DFT results

r2SCAN predicts that Cu15Zn (space group P4/mmm) has a plasma frequency ω_p of 8.37 eV, a root-mean-square Fermi velocity of 10.4 ×10⁵ m/s, an interconnect figure of merit ρλ of 7.56 ×10⁻¹⁶ Ω m², a ħω_p,min of 8.32 eV, a ħω_p (max) of 8.48 eV and a ρλ product along the best axis of 7.55 ×10⁻¹⁶ Ω m². r2SCAN predicts that tetragonal Sr2CaPd4Ga3 (space group P-4m2) has a plasma frequency ω_p of 3.94 eV, a root-mean-square Fermi velocity of 4.91 ×10⁵ m/s, an interconnect figure of merit ρλ of 16.3 ×10⁻¹⁶ Ω m², a ħω_p,min of 3.50 eV, a ħω_p (max) of 4.14 eV and a ρλ product along the best axis of 14.6 ×10⁻¹⁶ Ω m². r2SCAN predicts that orthorhombic MgAu2Ga3 (space group Immm) has a plasma frequency ω_p of 5.25 eV, a root-mean-square Fermi velocity of 8.72 ×10⁵ m/s, an interconnect figure of merit ρλ of 16.5 ×10⁻¹⁶ Ω m², a ħω_p,min of 4.16 eV, a ħω_p (max) of 6.54 eV and a ρλ product along the best axis of 11.3 ×10⁻¹⁶ Ω m². r2SCAN gives RhPdZn2 (space group Fm-3m) a plasma frequency ω_p of 5.63 eV, a root-mean-square Fermi velocity of 8.30 ×10⁵ m/s and an interconnect figure of merit ρλ of 14.8 ×10⁻¹⁶ Ω m². r2SCAN predicts that hexagonal SrHg2 (space group P6/mmm) has a plasma frequency ω_p of 4.57 eV, a root-mean-square Fermi velocity of 6.53 ×10⁵ m/s, an interconnect figure of merit ρλ of 17.0 ×10⁻¹⁶ Ω m², a ħω_p,min of 4.42 eV, a ħω_p (max) of 4.85 eV and a ρλ product along the best axis of 17.0 ×10⁻¹⁶ Ω m². r2SCAN predicts that cubic ZrPtAgIn (space group F-43m) has a plasma frequency ω_p of 3.15 eV, a root-mean-square Fermi velocity of 4.63 ×10⁵ m/s and an interconnect figure of merit ρλ of 23.6 ×10⁻¹⁶ Ω m². r2SCAN predicts that tetragonal Ca2Pd2AgAu5 (space group P4/mbm) has a plasma frequency ω_p of 4.55 eV, a root-mean-square Fermi velocity of 7.80 ×10⁵ m/s, an interconnect figure of merit ρλ of 20.0 ×10⁻¹⁶ Ω m², a ħω_p,min of 4.06 eV, a ħω_p (max) of 4.78 eV and a ρλ product along the best axis of 18.8 ×10⁻¹⁶ Ω m². r2SCAN gives rhombohedral Y3C2 (space group R-3c) a plasma frequency ω_p of 1.88 eV, a root-mean-square Fermi velocity of 2.47 ×10⁵ m/s, an interconnect figure of merit ρλ of 38.6 ×10⁻¹⁶ Ω m², a ħω_p,min of 1.14 eV, a ħω_p (max) of 2.83 eV and a ρλ product along the best axis of 17.7 ×10⁻¹⁶ Ω m². r2SCAN predicts that monoclinic LiEuBO3 (space group C2/m) has a plasma frequency ω_p of 0.21 eV, a root-mean-square Fermi velocity of 1.04 ×10⁵ m/s, a ħω_p,min of 0.16 eV, a ħω_p (max) of 0.27 eV and a transport spin polarisation of 100 %. r2SCAN predicts that DyMgPd (space group P-62m) has a plasma frequency ω_p of 3.43 eV, a root-mean-square Fermi velocity of 3.37 ×10⁵ m/s, an interconnect figure of merit ρλ of 16.3 ×10⁻¹⁶ Ω m², a ħω_p,min of 2.88 eV, a ħω_p (max) of 4.32 eV and a ρλ product along the best axis of 10.4 ×10⁻¹⁶ Ω m². r2SCAN gives HfMnIr2 (space group Pmmm) a plasma frequency ω_p of 3.91 eV, a root-mean-square Fermi velocity of 5.88 ×10⁵ m/s, an interconnect figure of merit ρλ of 20.5 ×10⁻¹⁶ Ω m², a ħω_p,min of 3.34 eV, a ħω_p (max) of 4.43 eV and a ρλ product along the best axis of 15.3 ×10⁻¹⁶ Ω m². r2SCAN gives tetragonal ScMg3Pd4 (space group P4/mmm) a plasma frequency ω_p of 5.52 eV, a root-mean-square Fermi velocity of 7.78 ×10⁵ m/s, an interconnect figure of merit ρλ of 13.5 ×10⁻¹⁶ Ω m², a ħω_p,min of 2.76 eV, a ħω_p (max) of 6.47 eV and a ρλ product along the best axis of 10.2 ×10⁻¹⁶ Ω m². r2SCAN+rVV10 gives NbWTe4 (space group Cm) a plasma frequency ω_p of 2.43 eV, a root-mean-square Fermi velocity of 3.95 ×10⁵ m/s, an interconnect figure of merit ρλ of 35.2 ×10⁻¹⁶ Ω m², a ħω_p,min of 1.39 eV, a ħω_p (max) of 3.32 eV and a ρλ product along the best axis of 21.2 ×10⁻¹⁶ Ω m². r2SCAN predicts that tetragonal La2Mn3CuGe4 (space group P-4m2) has a plasma frequency ω_p of 1.71 eV, a root-mean-square Fermi velocity of 1.90 ×10⁵ m/s, an interconnect figure of merit ρλ of 38.0 ×10⁻¹⁶ Ω m², a ħω_p,min of 1.29 eV, a ħω_p (max) of 1.88 eV and a ρλ product along the best axis of 32.2 ×10⁻¹⁶ Ω m². r2SCAN predicts that orthorhombic SrAu2In5 (space group Immm) has a plasma frequency ω_p of 4.80 eV, a root-mean-square Fermi velocity of 8.20 ×10⁵ m/s, an interconnect figure of merit ρλ of 18.3 ×10⁻¹⁶ Ω m², a ħω_p,min of 4.30 eV, a ħω_p (max) of 5.61 eV and a ρλ product along the best axis of 13.7 ×10⁻¹⁶ Ω m². r2SCAN gives orthorhombic CaRu2SiC (space group Cmcm) a plasma frequency ω_p of 3.66 eV, a root-mean-square Fermi velocity of 3.42 ×10⁵ m/s, an interconnect figure of merit ρλ of 13.3 ×10⁻¹⁶ Ω m², a ħω_p,min of 2.88 eV, a ħω_p (max) of 4.05 eV and a ρλ product along the best axis of 11.1 ×10⁻¹⁶ Ω m². r2SCAN predicts that monoclinic RhIrGe4 (space group C2/c) has a plasma frequency ω_p of 5.56 eV, a root-mean-square Fermi velocity of 7.22 ×10⁵ m/s, an interconnect figure of merit ρλ of 12.3 ×10⁻¹⁶ Ω m², a ħω_p,min of 5.51 eV, a ħω_p (max) of 5.66 eV and a ρλ product along the best axis of 12.0 ×10⁻¹⁶ Ω m². r2SCAN gives tetragonal Ta5Mn4Pd (space group P4/mmm) a plasma frequency ω_p of 3.22 eV, a root-mean-square Fermi velocity of 4.31 ×10⁵ m/s, an interconnect figure of merit ρλ of 22.2 ×10⁻¹⁶ Ω m², a ħω_p,min of 2.07 eV, a ħω_p (max) of 3.67 eV and a ρλ product along the best axis of 17.1 ×10⁻¹⁶ Ω m². r2SCAN predicts that monoclinic Ca2Cu2Ag (space group C2/c) has a plasma frequency ω_p of 3.79 eV, a root-mean-square Fermi velocity of 5.44 ×10⁵ m/s, an interconnect figure of merit ρλ of 20.1 ×10⁻¹⁶ Ω m², a ħω_p,min of 3.67 eV, a ħω_p (max) of 3.95 eV and a ρλ product along the best axis of 18.9 ×10⁻¹⁶ Ω m². r2SCAN predicts that Cu6Zn2Al (space group C2/m) has a plasma frequency ω_p of 8.19 eV, a root-mean-square Fermi velocity of 10.8 ×10⁵ m/s, an interconnect figure of merit ρλ of 8.19 ×10⁻¹⁶ Ω m², a ħω_p,min of 7.60 eV, a ħω_p (max) of 8.89 eV and a ρλ product along the best axis of 7.12 ×10⁻¹⁶ Ω m². r2SCAN predicts that rhombohedral Ag2Ga5 (space group R-3m) has a plasma frequency ω_p of 8.26 eV, a root-mean-square Fermi velocity of 11.7 ×10⁵ m/s, an interconnect figure of merit ρλ of 8.88 ×10⁻¹⁶ Ω m², a ħω_p,min of 6.77 eV, a ħω_p (max) of 8.91 eV and a ρλ product along the best axis of 7.72 ×10⁻¹⁶ Ω m². r2SCAN predicts that tetragonal Ba2MgIn4Al3 (space group P-4m2) has a plasma frequency ω_p of 3.49 eV, a root-mean-square Fermi velocity of 7.44 ×10⁵ m/s, an interconnect figure of merit ρλ of 32.0 ×10⁻¹⁶ Ω m², a ħω_p,min of 1.79 eV, a ħω_p (max) of 4.08 eV and a ρλ product along the best axis of 24.2 ×10⁻¹⁶ Ω m². r2SCAN gives tetragonal Ni2RuRh5 (space group I4/mmm) a plasma frequency ω_p of 6.91 eV, a root-mean-square Fermi velocity of 5.26 ×10⁵ m/s, an interconnect figure of merit ρλ of 5.76 ×10⁻¹⁶ Ω m², a ħω_p,min of 6.88 eV, a ħω_p (max) of 6.93 eV and a ρλ product along the best axis of 5.70 ×10⁻¹⁶ Ω m². r2SCAN predicts that monoclinic Pd8BiTe2 (space group C2/m) has a plasma frequency ω_p of 3.34 eV, a root-mean-square Fermi velocity of 4.35 ×10⁵ m/s, an interconnect figure of merit ρλ of 20.3 ×10⁻¹⁶ Ω m², a ħω_p,min of 2.83 eV, a ħω_p (max) of 3.58 eV and a ρλ product along the best axis of 17.9 ×10⁻¹⁶ Ω m². r2SCAN gives V6FeNi (space group Pm-3) a plasma frequency ω_p of 2.79 eV, a root-mean-square Fermi velocity of 2.36 ×10⁵ m/s and an interconnect figure of merit ρλ of 15.7 ×10⁻¹⁶ Ω m². r2SCAN predicts that cubic TiNbVSn (space group F-43m) has a plasma frequency ω_p of 0.52 eV, a root-mean-square Fermi velocity of 2.07 ×10⁵ m/s, an interconnect figure of merit ρλ of 419 ×10⁻¹⁶ Ω m² and a transport spin polarisation of 68 %. r2SCAN gives triclinic In3Sn3Bi (space group P-1) a plasma frequency ω_p of 6.09 eV, a root-mean-square Fermi velocity of 9.22 ×10⁵ m/s, an interconnect figure of merit ρλ of 13.1 ×10⁻¹⁶ Ω m², a ħω_p,min of 5.26 eV, a ħω_p (max) of 6.80 eV and a ρλ product along the best axis of 10.3 ×10⁻¹⁶ Ω m². r2SCAN gives orthorhombic ScCuIn (space group Pmma) a plasma frequency ω_p of 3.05 eV, a root-mean-square Fermi velocity of 4.64 ×10⁵ m/s, an interconnect figure of merit ρλ of 26.6 ×10⁻¹⁶ Ω m², a ħω_p,min of 1.22 eV, a ħω_p (max) of 4.97 eV and a ρλ product along the best axis of 10.4 ×10⁻¹⁶ Ω m². r2SCAN gives tetragonal NbMo (space group P4/nmm) a plasma frequency ω_p of 7.95 eV, a root-mean-square Fermi velocity of 8.49 ×10⁵ m/s, an interconnect figure of merit ρλ of 7.00 ×10⁻¹⁶ Ω m², a ħω_p,min of 7.93 eV, a ħω_p (max) of 8.01 eV and a ρλ product along the best axis of 6.95 ×10⁻¹⁶ Ω m². r2SCAN predicts that tetragonal Y2PdCu3Ge4 (space group P-4m2) has a plasma frequency ω_p of 4.75 eV, a root-mean-square Fermi velocity of 6.69 ×10⁵ m/s, an interconnect figure of merit ρλ of 15.6 ×10⁻¹⁶ Ω m², a ħω_p,min of 4.20 eV, a ħω_p (max) of 5.00 eV and a ρλ product along the best axis of 14.0 ×10⁻¹⁶ Ω m². r2SCAN predicts that tetragonal Hf2TaZn (space group P4/mmm) has a plasma frequency ω_p of 5.02 eV, a root-mean-square Fermi velocity of 4.44 ×10⁵ m/s, an interconnect figure of merit ρλ of 9.20 ×10⁻¹⁶ Ω m², a ħω_p,min of 2.74 eV, a ħω_p (max) of 5.84 eV and a ρλ product along the best axis of 6.89 ×10⁻¹⁶ Ω m². r2SCAN gives tetragonal Zr4AuZn (space group P4/mmm) a plasma frequency ω_p of 3.40 eV, a root-mean-square Fermi velocity of 3.38 ×10⁵ m/s, an interconnect figure of merit ρλ of 15.5 ×10⁻¹⁶ Ω m², a ħω_p,min of 2.88 eV, a ħω_p (max) of 3.64 eV and a ρλ product along the best axis of 13.7 ×10⁻¹⁶ Ω m².